With r2SCAN, we obtain for a (100) film of BaInP (about 8 Å thick (on the ordered crystal's own axes)) an electron work function of 3.20 eV.
Calculations on Au incorporated on the Ni sublattice (Au_Ni) in L12 Ni3Fe (sublattice concentration 1/24) with SevenNet-0 (machine-learned potential) yield a substitutional energy of 0.74 eV.
With HSE06, we obtain for a neutral S antisite on the Se site (S_Se) (site 3 of 3) in MgZn7S5Se3 [P3m1] (48 atoms per supercell, pure elements as reference) (remark: doubtful: it includes the strain energy of another functional's geometry) an energy of formation of -0.23 eV.
Calculations on Ru incorporated on the Cu sublattice (Ru_Cu) in chalcopyrite CuBSe2 (sublattice concentration 1/8) with PBEsol+SOC (remark: doubtful) yield a total magnetic moment per cell of 0.310 μB, a largest atomic spin magnetic moment of 0.171 μB and a largest magnitude of the atomic orbital moment μL of 0.012 μB.
With HSE06, we obtain for Ta5W4Al [P4/mmm] a theoretical bandgap energy of 0.00 eV.
Calculations on Li2AgMnCl6 [P1] with PBEsol yield a G_VRH of 12.12 GPa, an E_Hill of 32.07 GPa, a largest atomic spin magnetic moment of 3.628 μB and a Poisson's ratio (Hill) of 0.323.
With PBEsol+DMFT, we obtain for CaTi2Ga4 [I4/mmm] a largest paramagnetic-state d-shell local moment at long times of 0.336 μB, a maximum equal-time d-shell moment of 1.678 μB and an effective mass enhancement of 1.214.
Calculations on Nb3WPt2Al6 [R3m] with PBEsol yield a mean atomic volume of 15.2 Å³ per atom.